First-principles data

La2O3 (space group C2/m) by HSE06 -> calculated direct band gap 4.43 eV; vs experiment: La2O3 (C-form, Ia-3): optical gap 5.6 eV (film, onset of strong absorption, UV absorption edge)
pyrochlore TlNbO3, (331) slab by PBEsol -> surface energy per unit area 0.69 J m⁻²
Hf4Ir2Pd2Sn2SbAs (space group R3m) by r²SCAN -> calculated direct band gap 0.48 eV
Cu4TiTe4 (space group P-43m) by r²SCAN -> net spin moment 0.00 μ_B/atom
ScHf6TiN10 (space group Cm) by r²SCAN -> bulk elastic modulus 234 GPa
Zr4Ti3Ge2C6 (space group P6_3/mmc) by r²SCAN -> cell volume per atom 13.3 Å³ per atom
RbHfAsS (space group R3m) by HSE06 -> calculated direct band gap 1.96 eV, calculated Eg^SOC 0.91 eV
Ba2SrTi2O7 (space group I4mm) by r²SCAN -> formation enthalpy -3.34 eV/atom